Calculated properties

Formula; Symmetry; System; Method; Result
monoclinic Cu3AgNi2; Pm, #6; +2.4% biaxial (001) strain at constant perpendicular cell length; PBEsol; "mean density of states in a window of roughly ±0.2 eV centred on EF 0.665 states/eV per atom; E_strained − E_unstrained 15.44 meV per atom; ⟨σ∥⟩ (tension positive) 8.447 GPa"
IrCo2Al6; P4/mmm; at 4 GPa; PBE; mean density of states in a window of roughly ±0.2 eV centred on EF 0.400 states/eV per atom
B2 NiTi; Pm-3m; -; PBE; "mean density of states in a window of roughly ±0.2 eV centred on EF 1.434 states/eV per atom; mean carrier speed at the Fermi energy 3.310 10⁵ m/s"
rhombohedral Ni3Y2PCl; R3m, #160; uniaxially strained by +2% along [0001]; PBE; "mean density of states in a window of roughly ±0.2 eV centred on EF 0.503 states/eV per atom; E_strained − E_unstrained 0.587 meV per atom; uniaxial stress (tension positive) 0.653 GPa"
hexagonal ZrSeTe; P-6m2, #187; -; PBE; mean density of states in a window of roughly ±0.2 eV centred on EF 0.419 states/eV per atom
rhombohedral TcLiAgCl6; R3, #146; -; rVV10; mean density of states in a window of roughly ±0.2 eV centred on EF 1.203 states/eV per atom
SbBAs2; P-3m1; -; PBE+D2; mean density of states in a window of roughly ±0.2 eV centred on EF 0.365 states/eV per atom
rhombohedral Ga2TeS; R-3m, #166; in the Hg2TeS lattice; PBEsol; "mean density of states in a window of roughly ±0.2 eV centred on EF 0.505 states/eV per atom; mean carrier speed at the Fermi energy 7.319 10⁵ m/s"
bcc Nb; -; -; PBE; "mean density of states in a window of roughly ±0.2 eV centred on EF 1.548 states/eV per atom; mean carrier speed at the Fermi energy 5.508 10⁵ m/s"
cubic Ni4TaTi; F-43m, #216; -; rSCAN; "mean density of states in a window of roughly ±0.2 eV centred on EF 1.099 states/eV per atom; DOS spin polarization near EF 42.16 %; highest spin magnetic moment among all atomic sites 0.610 μB"
orthorhombic CoMnTe2; Pmma, #51; -3% (001) biaxial strain; AM05; "mean density of states in a window of roughly ±0.2 eV centred on EF 0.833 states/eV per atom; DOS spin polarization near EF 0.37 %; highest spin magnetic moment among all atomic sites 2.418 μB"
Sn3Ge3Si2; P3m1; -; r2SCAN; mean density of states in a window of roughly ±0.2 eV centred on EF 0.037 states/eV per atom
rhombohedral MnCr3Si4; R3, #146; +0.8% (0001) biaxial strain; LAK; "mean density of states in a window of roughly ±0.2 eV centred on EF 0.513 states/eV per atom; DOS spin polarization near EF 20.04 %"
breithauptite (NiSb); P63/mmc; -; PBEsol; "mean density of states in a window of roughly ±0.2 eV centred on EF 0.503 states/eV per atom; mean carrier speed at the Fermi energy 6.211 10⁵ m/s"
CsCl-type LiPd; -; -; LDA; "mean density of states in a window of roughly ±0.2 eV centred on EF 0.356 states/eV per atom; mean carrier speed at the Fermi energy 7.396 10⁵ m/s"
trigonal VHf2O6; P-3m1, #164; -; PBEsol; "mean density of states in a window of roughly ±0.2 eV centred on EF 0.326 states/eV per atom; DOS spin polarization near EF 100 %; highest spin magnetic moment among all atomic sites 0.878 μB"